DFT results

cleavage of chlorine from surface-bound Nb(CH3)2Cl, with Nb(CH3)2 and Cl both staying adsorbed, on NbSi2(10-12) terminated by silicon by r2SCAN+rVV10//rev-vdW-DF2 (remark: this method puts whole depositions too far uphill; the surface itself rearranges; a bond is so stretched that an adsorbate may be little more than its pieces) -> reaction energy (each species adsorbed separately) 0.09 eV
reaction NO* → N* + O* on Sc/Si-terminated ScSi(010) (axes c < a < b) by r2SCAN+rVV10//rev-vdW-DF2 (remark: not checked against measurements; the program warned about an electronic state) -> reaction energy (each species adsorbed separately) -2.40 eV
the reaction Al(CH3)3Cl* → Al(CH3)2Cl* + CH3* on Rh(111) by r2SCAN+rVV10//rev-vdW-DF2 (remark: this method puts whole depositions too far uphill; a pose with a barely broken bond is lower; the slab's lower magnetic state isn't used) -> reaction energy (each species adsorbed separately) -1.55 eV
reaction Ti(N(CH3)2)2(NH)Cl* → Ti(N(CH3)2)2NCl* + H* on N/Ti-terminated TiN(100) by rev-vdW-DF2 (remark: this method puts whole depositions too far uphill) -> reaction energy (each species adsorbed separately) 0.90 eV
cleavage of the bond between Al and N(CH3)2 in CpAl(N(CH3)2)2* yielding CpAl(N(CH3)2)* + N(CH3)2* on the Al/Co-terminated CoAl(110) slab by optB88-vdW//rev-vdW-DF2 (remark: this method puts whole depositions too far uphill; the program warned about an electronic state) -> reaction energy (each species adsorbed separately) 0.06 eV
the reaction CHCHCHCCCHO* + O* → CHCHCHCCCO* + OH* on Ru(10-11) by rev-vdW-DF2 (remark: not checked against measurements) -> reaction energy (each species adsorbed separately) 0.73 eV
otherwise bare Ge(001)-(2×1), reaction SiH2Cl* → SiH2* + Cl* (decomposition of an adsorbed fragment; the group's Cl moves to a surface Ge atom that is three or more bonds from its site, and its Si atom bonds to a surface Ge atom that is two bonds from its site) at the two atoms of one dimer (Ge-SiH2Cl and Sn-Cl), 2.56 nm² cell by rev-vdW-DF2//r2SCAN+rVV10 (remark: not checked against measurements) -> reaction energy (to the product, at the best site found) 0.13 eV
H-terminated Si0.5Ge0.5(100)-(2×1) with one H per dimer atom, etch step (*Si)GeH3 → *SiH + GeH2(g) (GeH2 leaving; once the site has reacted with 2 H2), at the Ge that starts bonded to H at 1.53, H at 1.53, H at 1.54 and Si at 2.39 Å, whose 1.53 Å bond breaks, whose 2.39 Å bond breaks, 1.22 nm² cell by HSE06-D3(BJ)//r2SCAN+rVV10 with a CCSD(T) cluster correction (remark: r2SCAN+rVV10 missed its lab check on desorption; may include the relief of strain in an etched pit; one random arrangement of the alloy) -> reaction energy (to the separated products) 1.99 eV
the reaction Mo(NO)* → Mo* + NO* on Mo(321) by r2SCAN+rVV10//rev-vdW-DF2 (remark: this method puts whole depositions too far uphill; a ligand is bound by another atom than usual) -> reaction energy (each species adsorbed separately) 0.23 eV
splitting of adsorbed CH2CHC into adsorbed CHCHC and one hydrogen adatom on the silicon-terminated (10-11) plane of hexagonal MoSi2 by optB88-vdW//rev-vdW-DF2 (remark: not checked against measurements) -> reaction energy (each species adsorbed separately) -0.30 eV
the reaction TiCl4* + AlI2* → AlClI2* + TiCl3* on Al-terminated Al3Ti(110) by r2SCAN+rVV10//rev-vdW-DF2 (remark: this method puts whole depositions too far uphill; may include the slab's own magnetism) -> reaction energy (each species adsorbed separately) 0.20 eV
amorphous Al2O3 with 7.2 OH per nm², reaction [C2H2N3]H* + MoCl5 → [C2H2N3]MoCl4* + HCl at a full inhibitor layer of 1,2,4-triazole (bound by triazole + OH* → C2H2N3* + H2O; 2.7 per nm²), less one molecule per cell,, 1.11 nm² cell by optB88-vdW//r2SCAN+rVV10 (remark: not checked against measurements; one patch of a glass that a learned potential made; the slab has a lower form) -> reaction energy (from the separated reactants to the separated products) 0.88 eV
methylated amorphous SiO2 (a model of SiOCH), with 2.8 Si-CH3 and 1.4 OH per nm², reaction OH* + HexSH → C6H13S* + H2O (HexSH = hexanethiol), 1.45 nm² cell by optB88-vdW//r2SCAN+rVV10 (remark: not checked against measurements; one patch of a glass that a learned potential made; the slab may have a lower form) -> reaction energy (from the separated reactants to the adsorbed products) -0.28 eV, reaction energy (from the separated reactants to the separated products) 0.12 eV, desorption energy of the gaseous product 0.40 eV
H/Si(111) at a coverage of one H on every top-layer Si atom, etch step (*Si)3SiBr + Br2(g) → (*Si)2SiBr2 + *SiBr (Br2 breaking the Si-Si back bond), 1.15 nm² cell by RPBE//r2SCAN+rVV10 (remark: not checked against measurements; a ligand bridges two atoms, which the equation doesn't show; other bonds change too) -> reaction energy (from the separated reactants to the product) 1.94 eV
dissociation of adsorbed CpH into adsorbed Cp and H on the Al-terminated Al3Ta(110) surface by RPBE//rev-vdW-DF2 (remark: not checked against measurements) -> reaction energy (each species adsorbed separately) -0.13 eV
amorphous HfO2 film surface with an areal OH density of 6.7/nm², reaction TiCl4 → TiCl3* + Cl*, 1.19 nm² cell by ωB97M-V//r2SCAN+rVV10 (remark: not checked against measurements; one patch of a glass that a learned potential made; other bonds change too) -> reaction energy (from the separated reactants to the adsorbed products) -1.93 eV
MoO2(NH2)* dissociation to MoO2* + NH2* on β-Mo2N(001) (Mo/N termination) by rev-vdW-DF2 (remark: this method puts whole depositions too far uphill) -> reaction energy (each species adsorbed separately) -0.03 eV
dissociation of adsorbed CH2C(O)CHC(CH)O into adsorbed CH2C(O)CHC(C)O and H on Co(0001) by optB88-vdW//rev-vdW-DF2 (remark: not checked against measurements) -> reaction energy (each species adsorbed separately) 0.12 eV
splitting of surface-bound SiHCH3 into surface-bound CH3 and SiH on the Si-terminated (210) face of TiSi (b shortest, a longest) by rev-vdW-DF2 (remark: not checked against measurements) -> reaction energy (each species adsorbed separately) 0.70 eV
the reaction Al(N(CH3)2)3* + IrCl(CO)3* → Al(N(CH3)2)3Cl* + Ir(CO)3* on Al/Ir-terminated IrAl(110) by RPBE//rev-vdW-DF2 (remark: this method puts whole depositions too far uphill) -> reaction energy (each species adsorbed separately) -0.25 eV
β-Si3N4(0001) with 6.0 OH and 6.0 NH per nm², reaction O-H* + butanal → O-(butanal·H)*, 1.50 nm² cell by ωB97M-V//r2SCAN+rVV10 (remark: not checked against measurements; the slab has a lower form) -> reaction energy (from the separated reactants to the adsorbed products) -0.93 eV
hydrogenated amorphous silicon carbonitride (SiCN:H) with 39% H (modelled as Si36N22C28H54), reaction Si-C + HF → Si-F + H-C of one molecule with one Si-C bond, at one 1.87 Å bond picked for a low transition state, with the attacked Si bonded to 4 C, and the leaving C to 1 H and 3 Si at angles of 85°, 104° and 123° to the bond by r2SCAN+rVV10 (remark: this method missed its lab check on reaction energies; the glass is a bond-switching model) -> reaction energy (from the free gas and the empty glass, negative if favourable) -1.63 eV
dissociation of SiIN(C(CH3)(NCH3))(CH3)* into SiN(C(CH3)(NCH3))(CH3)* and I* on Si-terminated NiSi2(111) by optB88-vdW//rev-vdW-DF2 (remark: not checked against measurements) -> reaction energy (each species adsorbed separately) -0.06 eV
Al(CH3)3* + TiCl4* -> Al(CH3)3Cl* + TiCl3* on γ-TiAl(110) with Al termination by rev-vdW-DF2 (remark: this method puts whole depositions too far uphill) -> reaction energy (each species adsorbed separately) 0.69 eV